First-principles data

Q: What does DFT-r2SCAN give for As2NiSrV (space group I-4m2)?
A: The S-wave velocity of the polycrystalline material is 2.343 km/s and the Debye characteristic temperature from elastic data is 288.3 K.

Q: What does PET-OMat-S (machine-learned potential) give for HgZn2Te3 (space group Cm) (Cm order)?
A: The S-wave velocity of the polycrystalline material is 1.678 km/s and the Debye characteristic temperature from elastic data is 176.0 K.

Task: estimate the DFT-r2SCAN result for Fe9Al2Zn (space group P-3m1).
Answer: S-wave velocity of the polycrystalline material 2.647 km/s and Debye characteristic temperature from elastic data 387.0 K

Q: What does DFT-r2SCAN give for As3CdCsMg3 (space group Pmm2)?
A: The S-wave velocity of the polycrystalline material is 2.169 km/s and the Debye characteristic temperature from elastic data is 237.9 K.